Simulation summary

BiCsSiS4 (P21/c) was studied in r2SCAN+rVV10, where its vibrational free energy (50 K) equals 37 meV/atom, its vibrational free energy (100 K) equals 32 meV/atom, its vibrational free energy (200 K) equals 10 meV/atom, its vibrational free energy (298 K) equals -21 meV/atom, its vibrational free energy (600 K) equals -159 meV/atom and its vibrational free energy (1000 K) equals -399 meV/atom.

In2Se3 (indium selenide) (C2/m) was studied in r2SCAN+rVV10, where its vibrational free energy (50 K) equals 22 meV/atom, its vibrational free energy (100 K) equals 15 meV/atom, its vibrational free energy (200 K) equals -11 meV/atom, its vibrational free energy (298 K) equals -49 meV/atom, its vibrational free energy (600 K) equals -209 meV/atom and its vibrational free energy (1000 K) equals -481 meV/atom.

Zn2Sr2O2SeS (P3m1) was studied in r2SCAN, where its vibrational free energy (50 K) equals 39 meV/atom, its vibrational free energy (100 K) equals 36 meV/atom, its vibrational free energy (200 K) equals 19 meV/atom, its vibrational free energy (298 K) equals -8 meV/atom, its vibrational free energy (600 K) equals -132 meV/atom and its vibrational free energy (1000 K) equals -355 meV/atom.

La2OSe2 (P21/c) was studied in r2SCAN, where its vibrational free energy (50 K) equals 29 meV/atom, its vibrational free energy (100 K) equals 25 meV/atom, its vibrational free energy (200 K) equals 4 meV/atom, its vibrational free energy (298 K) equals -28 meV/atom, its vibrational free energy (600 K) equals -169 meV/atom and its vibrational free energy (1000 K) equals -415 meV/atom.